{"formula": "CHfN₂Zr₂", "sg": "#44", "case": "+5.4% shear strain between [001] and [100]", "xc": "DFT (PBE)", "average nearest-neighbor distance [Å]": 2.239, "minimum distance from Hf to its nearest neighbors [Å]": 2.231, "longest Hf–X distance (X = first-shell neighbor) [Å]": 2.392}
{"formula": "zinc blende gallium(III) antimonide", "case": "+3% biaxial strain in the (001) plane, other dimensions held", "xc": "DFT (PBEsol)", "average nearest-neighbor distance [Å]": 2.700, "minimum distance from Ga to its nearest neighbors [Å]": 2.700, "longest Ga–X distance (X = first-shell neighbor) [Å]": 2.700}
{"formula": "Si7Ge3Sn4", "sg": "Imm2", "case": "+1.5% uniaxial strain along [010], other dimensions held", "xc": "DFT (r2SCAN)", "average nearest-neighbor distance [Å]": 2.486, "minimum distance from Ge to its nearest neighbors [Å]": 2.446, "longest Ge–X distance (X = first-shell neighbor) [Å]": 2.611}
{"formula": "GeNiPdSi", "sg": "#6", "case": "on the lattice of PtPdGeSi", "xc": "DFT-LDA", "average nearest-neighbor distance [Å]": 2.393, "mean distance between the nickel site and the 10 closest atoms [Å]": 2.629}
{"formula": "NbS₈Ta₂V", "sg": "#47", "case": "-3% biaxial strain in the (001) plane, other dimensions held", "xc": "DFT (PBEsol)", "average nearest-neighbor distance [Å]": 2.340, "minimum distance from S to its nearest neighbors [Å]": 2.271, "longest S–X distance (X = first-shell neighbor) [Å]": 2.437}
{"formula": "wurtzite LiBr", "sg": "P63mc", "case": "-4.5% uniaxial strain along [1-100], other dimensions held", "xc": "DFT (PBEsol)", "average nearest-neighbor distance [Å]": 2.472, "minimum distance from Li to its nearest neighbors [Å]": 2.472, "longest Li–X distance (X = first-shell neighbor) [Å]": 2.487}
{"formula": "Ca₃Fe₂O₆", "sg": "#139", "case": "on the lattice of Sr3Fe2O6", "xc": "DFT-LDA", "average nearest-neighbor distance [Å]": 2.045, "first-shell ⟨d⟩ at the Ca site [Å]": 2.605}
{"formula": "ZnSnN2", "sg": "R3m", "case": "on the lattice of ZnGeN2", "xc": "DFT (PBEsol)", "average nearest-neighbor distance [Å]": 1.931, "mean distance between the tin site and the 4 closest atoms [Å]": 2.001}
{"formula": "HfSSe", "sg": "#156", "case": "-4.5% uniaxial strain along [0001], other dimensions held", "xc": "PBE+D3(BJ)", "average nearest-neighbor distance [Å]": 2.571, "minimum distance from Hf to its nearest neighbors [Å]": 2.527, "longest Hf–X distance (X = first-shell neighbor) [Å]": 2.658}
{"formula": "ordered Hf₀.₅Zr₀.₅O₂", "sg": "#65", "case": "+3% biaxial strain in the (001) plane, other dimensions held", "xc": "DFT (PBEsol)", "average nearest-neighbor distance [Å]": 2.110, "minimum distance from Hf to its nearest neighbors [Å]": 2.103, "longest Hf–X distance (X = first-shell neighbor) [Å]": 2.142}
{"formula": "As₂CaV₂", "sg": "#164", "case": "+1.5% biaxial strain in the (0001) plane, other dimensions held", "xc": "DFT (PBE)", "average nearest-neighbor distance [Å]": 2.594, "minimum distance from Ca to its nearest neighbors [Å]": 2.999, "longest Ca–X distance (X = first-shell neighbor) [Å]": 2.999}
{"formula": "ordered Ca₀.₅Ba₀.₅HfO₃", "sg": "#38", "case": "on the lattice of CaPbHf2O6", "xc": "DFT (r2SCAN)", "average nearest-neighbor distance [Å]": 2.145, "mean distance between the barium site and the 6 closest atoms [Å]": 2.750}
{"formula": "Cd2SnSiN4", "sg": "Pc", "case": "+1.5% shear strain between [010] and [001]", "xc": "DFT (PBE)", "average nearest-neighbor distance [Å]": 1.964, "minimum distance from Cd to its nearest neighbors [Å]": 2.239, "longest Cd–X distance (X = first-shell neighbor) [Å]": 2.401}
{"formula": "AuINSc", "sg": "#160", "case": "on the lattice of AuGaNI", "xc": "r2SCAN+D3(BJ)", "average nearest-neighbor distance [Å]": 2.541, "mean distance between the scandium site and the 3 closest atoms [Å]": 1.956}
{"formula": "ordered Ta₀.₅Nb₀.₅N", "sg": "#5", "case": "-3.6% uniaxial strain along [100], other dimensions held", "xc": "DFT (PBE)", "average nearest-neighbor distance [Å]": 2.157, "minimum distance from N to its nearest neighbors [Å]": 2.156, "longest N–X distance (X = first-shell neighbor) [Å]": 2.252}
{"formula": "Hf2Ta2NbC5", "sg": "R-3m", "case": "+2% biaxial strain in the (0001) plane, other dimensions held", "xc": "DFT (PBEsol)", "average nearest-neighbor distance [Å]": 2.271, "minimum distance from Hf to its nearest neighbors [Å]": 2.305, "longest Hf–X distance (X = first-shell neighbor) [Å]": 2.327}